DFT results

We ran r2SCAN on intermetallic ScCuAl (No. 189) and found that its heat of formation is -0.5 eV/atom.

When intermetallic MoMnPt2 (No. 123) is calculated with r2SCAN, the ε2^inter(3 eV) is 27 and the ε2^inter(5 eV) is 8.4.

We ran r2SCAN+SOC on CaTi3O7 (calcium titanium oxide) (No. 62) and found that its spin-splitting energy ΔE (VB) is 0.00 meV, its α (VB spin splitting) is 0.00 eV Å, its conduction band spin-splitting energy is 0.00 meV and its spin-splitting strength α in the conduction band is 0.00 eV Å.

When BaV2P4O14 (No. 2) is calculated with r2SCAN+U, the n-type DOS effective mass is 13 m0, the NC (300 K) is 1.2e+21 cm^-3, the energy difference from the first conduction band to the next with the same spin is 0.00 eV, the exchange splitting between the conduction band minima of the two spin channels is 1.27 eV, the effective mass (holes) is 5.0 m0 and the hole DOS effective mass is 4.7 m0.